Computed values

LAK on r2SCAN geometries predicts that a Ga atom (bonded to 4 O; 2.83 Å from the defect) at interstitial H (charge +1; as a hydroxyl; nearest metals Ga at 2.4 Å, Zn at 2.5 Å, In at 2.7 Å, Ga at 2.8 Å and In at 3.1 Å) in amorphous InGaZnO4 (remark: such values missed their lab check; a learned potential made the glass; the sign means little, as η is near 1) has a quadrupole coupling C_Q of ⁷¹Ga of -15.7 MHz.